Calculated properties

Compound & Symmetry & System & Method & Remark & Result \\
\hline
SnAl$_7$Pt$_4$ & P$\bar{4}$3m & - & r²SCAN & - & isotropic aggregate V$_S$ 2.214 km/s; elastic-constant Debye temperature T$_D$ 284.7 K \\
Cr$_4$N & Cmmm & pressurized to 2.5 GPa & r²SCAN & without LO-TO splitting & ω$_{max}$(Γ) 632 cm^-1 \\
SnSiC & P-3m1 & +3% uniaxial strain along [1-100], other dimensions held & revTPSS & - & density of states N(E) averaged over approximately E$_F$ ± 0.2 eV 0.134 states/eV per atom \\
K$_2$GeH$_6$ & Fm$\bar{3}$m & - & DFT-LDA & - & enthalpy of formation -0.15 eV/atom \\
Sc$_2$PBi & P6$_3$/mmc & (11$\bar{2}$0) biaxial strain, ε = +1.5% & optB88-vdW & - & calculated VBM–CBM gap 0.00 eV \\
GaAl$_2$Zr & P4/mmm & keeping the ZrZn$_2$Ga lattice & BEEF-vdW & - & density of states N(E) averaged over approximately E$_F$ ± 0.2 eV 0.443 states/eV per atom; average Fermi velocity 7.193 10⁵ m/s \\
PtNO$_2$F$_6$ & Cmmm & pressurized to 6 GPa & BLYP+SOC & doubtful: the run may have ended in a false, metastable or unconverged electronic or spin state & density of states N(E) averaged over approximately E$_F$ ± 0.2 eV 0.509 states/eV per atom; maximum local spin moment 0.063 Bohr magnetons; largest magnitude of the atomic orbital moment μ$_L$ 0.117 Bohr magnetons \\
ordered MoS$_{0.5}$SeTe$_{0.5}$ & P3m1 & - & r2SCAN+rVV10 & - & crystallographic density D$_x$ 6.779 g/cm3; average nearest-neighbor distance ⟨d$_{NN}$⟩ 2.534 Å; lattice parameter a 3.312 Å; lattice parameter c 13.14 Å; mean radius of the first coordination shell around the molybdenum site 2.498 Å \\
half-Heusler TiPtGe & F-43m & -3% biaxial strain in the (110) plane & TPSS & - & calculated minimum direct energy gap 1.657 eV \\
GaAu$_2$Zr & I4/mmm & - & r2SCAN+SOC & - & density of states N(E) averaged over approximately E$_F$ ± 0.2 eV 0.437 states/eV per atom; average Fermi velocity 6.094 10⁵ m/s \\
ordered HgS$_{0.4}$Se$_{0.6}$ & R3m & - & rev-vdW-DF2 & - & calculated VBM–CBM gap 0.00 eV \\
RuAgCu2 & Pmm2 & - & HSE & without LO-TO splitting & ω$_{max}$(Γ) 216 cm^-1 \\